Formula  Symmetry  System  Functional  Remark  Result  observed
CuAu-ordered AgInSe2  P-4m2  -  r2SCANh  -  theoretical bandgap 0.74 eV  AgInSe2 (I-42d): band gap 1.18 eV
Cs2MnSe2  P2/m, No. 10  -  hybrid DFT (HSE06)  -  theoretical bandgap 2.28 eV  -
Na2Pt2In  P-3m1, No. 164  -  r2SCAN+rVV10  -  density 8.63 g cm⁻³; E_hull (compound itself excluded from the hull) 93 meV/atom; cohesive energy E_c 3.75 eV/atom; total density of states (TDOS) at E_F 0.31 per eV per atom  -
Co2NiGa3  P-3m1, No. 164  H_i defect  DFT (r2SCAN)  -  binding energy of a single interstitial H atom -0.96 eV; effective volume of one added hydrogen atom 4.2 Å^3; net cell magnetic moment change ΔM for one added H atom 0.28 μ_B  -
Fe2CoNiSb8  P-1, No. 2  -  DFT (r2SCAN)  -  maximum local moment m_max 1.56 μ_B; volume magnetization μ_0M 0.01 T; abs(P(E_F)) 18 %; energy gain of the FM state over the most stable alternative spin configuration -25 meV per magnetic atom  -
TiNb15Co16Ge12Si4  R3m, No. 160  -  DFT (r2SCAN)  -  average energy of a set of vacancies 2.84 eV  -
KB4C2N3  Amm2  -  DFT (r2SCAN)  -  density 1.81 g cm⁻³; E_hull (compound itself excluded from the hull) 9 meV/atom; cohesive energy E_c 6.44 eV/atom  -
Co15Pt5Cu3Ga  P-3m1, No. 164  -  DFT (r2SCAN)  the magnetic order is undecided  maximum local moment m_max 2.06 μ_B; volume magnetization μ_0M 1.21 T; abs(P(E_F)) 49 %; energy gain of the FM state over the most stable alternative spin configuration 0.0 meV per magnetic atom  -
CaIn2Se4  Pnma, No. 62  -  the study of doping limits (r2SCAN, against HSE06's band edges)  -  n-type doping limit below the CBM -0.05 eV; p-type pinning energy relative to the VBM 0.29 eV  -
K2Sr2NiAs2S2  Cmcm, No. 63  neutral V_S defect  DFT (r2SCAN)  -  change in net magnetic moment per vacancy 0.00 μ_B  -
scandium oxyhydroxide (ScO(OH))  I4/m, No. 87  -  hybrid DFT (HSE06)  -  theoretical bandgap 4.77 eV  -
RbSn30MoSe32  P1, No. 1  -  r2SCAN+rVV10  -  density 5.96 g cm⁻³; E_hull (compound itself excluded from the hull) 34 meV/atom; cohesive energy E_c 3.56 eV/atom  -